First-principles data

According to transition-state theory on optB88-vdW//r2SCAN+rVV10, the reaction Hf(NMe2)4 → C8H23HfN4* + H* (by C-H scission; Hf(NMe2)4 = tetrakis(dimethylamido)hafnium) at a full inhibitor layer of hexafluoroacetylacetone (enol) (bound by Hhfac → C5HO2F6* + ½ H2; 2.7 per nm²) on bare Cu(111) (1.48 nm² cell, gas at 10 Pa) (remark: not checked against measurements; the inhibitors move aside, over an unknown barrier; with estimated vibrations) has a Arrhenius activation energy of the reaction from the adsorbed state (250 °C) of 0.93 eV, a log10 of the rate constant of the reaction from the adsorbed state in s⁻¹ (250 °C) of 1.0, a log10 of the reverse rate constant in s⁻¹ (250 °C) of 7.8 and a log10 of the reaction probability per collision (250 °C) of -11.2.
At the transition-state theory on rev-vdW-DF2//r2SCAN+rVV10 level, the reaction O-H* + MoCl5 → O-MoCl4* + HCl at a full inhibitor layer of tris(dimethylamino)(methyl)silane (bound by SiMe(NMe2)3 + H* → SiC5H15N2* + C2H7N; 1.4 per nm²), less one molecule per cell, on amorphous SiO2 with 4.1 OH per nm² (1.45 nm² cell, gas at 10 Pa) (remark: not checked against measurements; one patch of a glass that a learned potential made; the slab has a lower form; with estimated vibrations) shows a Arrhenius activation energy of the reaction from the adsorbed state (400 °C) of 0.72 eV, a log10 of the rate constant of the reaction from the adsorbed state in s⁻¹ (400 °C) of 7.8, a log10 of the reverse rate constant in s⁻¹ (400 °C) of 9.3, a Arrhenius activation energy of desorption of the gaseous product (400 °C) of 0.23 eV, a log10 of the rate constant of desorption of the gaseous product in s⁻¹ (400 °C) of 12.6 and a log10 of the reaction probability per collision (400 °C) of -2.5.
At the DFT (r2SCAN) level, a Ga atom (bonded to 5 O; 2.94 Å from the defect) at interstitial H (charge -1; as a hydroxyl; nearest metals Zn at 2.4 Å, In at 2.6 Å, Zn at 2.6 Å, In at 2.7 Å and Zn at 2.9 Å) in amorphous InGaZnO_x (In/Ga/Zn molar ratio 5/1/3) (remark: such values missed their lab check; a learned potential made the glass; it may ionize in a larger cell; metals trap two of the electrons, and in HSE06 such forms are almost never as stable as charge +1; includes a lasting rearrangement of the glass) shows a quadrupole coupling C_Q of ⁷¹Ga of -5.6 MHz and a field-gradient asymmetry η of 0.67.
At the r2SCAN on HSE06 geometries level, a vacancy of O next to a vacancy of Zr in HfZrO4 (Pc) (polar orthorhombic phase, Hf and Zr in alternate (001) planes, charge -1, spin 1/2, on the O site with 1 Hf and 2 Zr at a mean 2.11 Å, about C1 symmetry, nucleus: O with 2 Hf at 2.04 to 2.14 Å and 1 Zr at 2.07 Å, 2.73 Å from the atom with the most spin) (remark: this charge is never the stable one) shows a quadrupole coupling eQVzz/h of ¹⁷O of 1.97 MHz and a net spin on the atom (in its Voronoi cell) of 0.019 electrons.
According to rev-vdW-DF2//r2SCAN+rVV10, the reaction O-H* + GeCl4 → O-GeCl3* + HCl on amorphous Al2O3 with 7.2 OH per nm² (1.11 nm² cell) (remark: r2SCAN+rVV10 missed its lab check on barriers; includes a surface proton's move; one patch of a glass that a learned potential made; the slab has a lower form) has an activation barrier (from the adsorbed state) of 0.19 eV.
According to B2GP-PLYP-D3(BJ)//ωB97X-D3(BJ), the gas-phase dissociation SnCl(OEt) → SnCl + OEt (remark: not checked against measurements; a structure keeps a stray imaginary mode) has a bond dissociation energy at 0 K of 3.52 eV.
At the PBEsol on rescaled r2SCAN geometries level, a free-standing (001) nanofilm (thickness 0.79 nm) of Mo$_{2}$N (I4$_{1}$/amd) (12 atomic layers, 300 K, current along the less conductive in-plane <100> axis) (remark: not checked against measurements) shows a ballistic conductance per width (Fermi level shifted by -0.2 eV) of 6.96 G₀/nm, a ballistic conductance per width (Fermi level shifted by -0.1 eV) of 5.48 G₀/nm, a ballistic conductance per width (Fermi level shifted by +0.1 eV) of 4.45 G₀/nm and a ballistic conductance per width (Fermi level shifted by +0.2 eV) of 5.49 G₀/nm.
According to DFT (r2SCAN), a substitutional Cr impurity at the Zr site (CrZr) in monoclinic ZrO$_{2}$ (total magnetic moment 0 μB for q = +2 and 1 μB for q = +1) (remark: the same atoms are lower as another defect; the spin is unsure; the host itself traps this carrier about as well; this method missed its lab check) has a transition level above valence band (+2/+1) of 0.28 eV and a transition level below conduction band (+2/+1) of 3.87 eV.